r²SCAN+rVV10 run on As2Se3 (P21/m) finished: enthalpy of formation = -0.11 eV per atom; vs expt.: As2Se3 (phase not stated): formation enthalpy = -24.5 kcal/mol (298 K)
DFT-r2SCAN run on Pd5HfSb2 (I4/mmm) finished: enthalpy of formation = -0.59 eV per atom
HSE06+D3 run on RhBiO3 (R-3) finished: enthalpy of formation = -0.95 eV per atom
r²SCAN+rVV10 run on BaB2O4 (C2/c) finished: enthalpy of formation = -2.91 eV per atom
DFT-r2SCAN run on Th3AsSe2 (Immm) finished: enthalpy of formation = -1.70 eV per atom
DFT-PBEsol run on AlO(OH) (C2/m) finished: enthalpy of formation = -2.34 eV per atom; vs expt.: AlO(OH) (boehmite, Cmcm): formation enthalpy = -987.4 kJ/mol (298 K)
HSEsol run on Cd7Mg16Bi2Te23 (P1) finished: enthalpy of formation = -0.78 eV per atom
DFT-r2SCAN run on Os4Ru4WTi4Sc3 (Fm-3m) finished: enthalpy of formation = -0.64 eV per atom
DFT-r2SCAN run on Ge5Si3 (P-43m) finished: enthalpy of formation = 0.01 eV per atom
DFT-r2SCAN run on Co5MnPa2B2 (P4/mbm) finished: enthalpy of formation = -0.27 eV per atom
r²SCAN+rVV10 run on Ti6BiPb17O36 (P1) finished: enthalpy of formation = -1.80 eV per atom
DFT-PBEsol run on Zr4Hg2N3 (R-3m) finished: enthalpy of formation = -1.36 eV per atom
DFT-r2SCAN run on Al7PtRhTi (I4mm) finished: enthalpy of formation = -0.71 eV per atom
r²SCAN+U run on gamma-Fe2SiO4 (Fd-3m) finished: enthalpy of formation = -2.19 eV per atom; vs expt.: formation enthalpy = -1471 kJ/mol (γ, 298 K)
DFT-r2SCAN run on NiFe2Si3 (Cmmm) finished: enthalpy of formation = -0.24 eV per atom
r²SCAN+U run on UCoSrBaO6 (P21) finished: enthalpy of formation = -2.94 eV per atom
r²SCAN+rVV10 run on cubic pyrochlore Ta2Ca2O7 finished: enthalpy of formation = -3.36 eV per atom
DFT-r2SCAN run on VMgN2 (P2/c) finished: enthalpy of formation = -1.20 eV per atom
DFT-r2SCAN run on NbMnYCaO6 (Pc) finished: enthalpy of formation = -3.12 eV per atom
HSE06+D3 run on InMgLiTe3 (C2221) finished: enthalpy of formation = -0.79 eV per atom
DFT-r2SCAN run on TiGe3O6 (R3) finished: enthalpy of formation = -1.97 eV per atom
DFT-r2SCAN run on Ga2Zn4Ir5Nb5Mg2Li2 (Imm2) finished: enthalpy of formation = -0.48 eV per atom
r²SCAN+rVV10 run on Sn2SbTe (R-3m) finished: enthalpy of formation = -0.12 eV per atom
DFT-r2SCAN run on Sm6Ge2OsS14 (P3) finished: enthalpy of formation = -1.70 eV per atom